{"formula": "monoclinic Rb4Te3Se", "sg": "No. 6", "case": "+3% (001) biaxial strain", "xc": "r²SCAN", "hole effective mass (harmonic mean over directions) [mₑ]": 0.718, "energy difference ΔE with respect to the unstrained lattice [meV per atom]": 4.905, "average in-plane stress (tensile positive) [GPa]": 0.634}
{"formula": "cubic RbCaRhF6", "sg": "No. 216", "xc": "MN15-L", "remark": "doubtful", "hole effective mass (harmonic mean over directions) [mₑ]": 4.981}